{"compound": "BaCuAl₂", "space_group": "#166", "system": "cell parameters taken from BaPtAl₂", "method": "PBEsol", "calculated band gap [eV]": 0.0}
{"compound": "WOI₄", "space_group": "#2", "method": "vdW-DF2", "calculated band gap [eV]": 0.0}
{"compound": "VNICl₃", "space_group": "#2", "method": "r2SCANh", "calculated band gap [eV]": 2.0}
{"compound": "Ga3GeSe2", "space_group": "Immm", "method": "HSE06", "calculated band gap [eV]": 0.0}